DFT results

With DFT-r2SCAN, we obtain for rhombohedral potassium iodate (optimized starting from the rhombohedral R3 phase) (remark: doubtful) an average nearest-neighbour interatomic distance of 2.044 Å, a lattice constant c of 7.865 Å and a smallest separation between any potassium atom and another atom of 2.947 Å. With DFT-PBE, we obtain for Ga6P5As (space group P3m1) (on the lattice of In6P5As) an average nearest-neighbour interatomic distance of 2.584 Å and an average nearest-neighbor distance at the 4-coordinate Ga site of 2.596 Å. With DFT-PBEsol, we obtain for SnPdAgAu (space group P3m1, trigonal) (fixed AuCuPdSn cell) an average nearest-neighbour interatomic distance of 2.591 Å and an average nearest-neighbor distance at the 8-coordinate Ag site of 2.642 Å. Calculations on InGaAl2O6 (space group R3) (+2.4% biaxial strain in the (0001) plane, other dimensions held) with DFT-PBE yield an average nearest-neighbour interatomic distance of 1.966 Å, a distance from aluminum to the closest atom in its first coordination shell of 1.914 Å and a longest Al bond length in the first coordination shell of 2.051 Å. With DFT-PBEsol, we obtain for Fe3RuC4 (space group R3, rhombohedral) ([11-20]–[1-100] shear strain: +1.12%) an average nearest-neighbour interatomic distance of 1.890 Å, a distance from carbon to the closest atom in its first coordination shell of 1.875 Å and a longest C bond length in the first coordination shell of 2.021 Å. With DFT-PBEsol, we obtain for rubidium hydride (RbH) (space group Fm-3m, cubic) (fixed KH cell) an average nearest-neighbour interatomic distance of 2.802 Å and an average nearest-neighbor distance at the 6-coordinate Rb site of 2.802 Å. With DFT-PBEsol, we obtain for GeSiO4 (space group Cmmm, orthorhombic) ([001]–[100] shear strain: +3.38%) an average nearest-neighbour interatomic distance of 1.804 Å, a distance from oxygen to the closest atom in its first coordination shell of 1.798 Å and a longest O bond length in the first coordination shell of 1.926 Å. Calculations on GaTlMg2I8 (space group Cmmm, orthorhombic) (fixed Mg2TlInI8 cell) with DFT-PBEsol yield an average nearest-neighbour interatomic distance of 2.898 Å and an average nearest-neighbor distance at the 6-coordinate Ga site of 2.870 Å. With DFT-PBEsol, we obtain for VTiCrN3 (space group P-3m1, trigonal) (fixed CrTiNbN3 cell) an average nearest-neighbour interatomic distance of 2.100 Å and an average nearest-neighbor distance at the 6-coordinate V site of 2.107 Å. Calculations on a 2D slab of tin(II) iodide (SnI2) (fixed GeI2 cell) with DFT-PBE yield an average nearest-neighbour interatomic distance of 3.182 Å, a vertical height h between the lowest and highest atoms of 3.984 Å and an average nearest-neighbor distance at the 6-coordinate Sn site of 3.182 Å. With DFT-PBE, we obtain for corundum-type rhodium(III) oxide (+1.5% biaxial strain in (10-10), no Poisson relaxation) an average nearest-neighbour interatomic distance of 2.073 Å, a distance from oxygen to the closest atom in its first coordination shell of 2.073 Å and a longest O bond length in the first coordination shell of 2.106 Å. Calculations on a sheet of WS2 (-2% biaxial strain in its plane) with DFT-PBE yield an average nearest-neighbour interatomic distance of 2.407 Å, a vertical height h between the lowest and highest atoms of 3.189 Å, a distance from tungsten to the closest atom in its first coordination shell of 2.407 Å and a longest W bond length in the first coordination shell of 2.407 Å.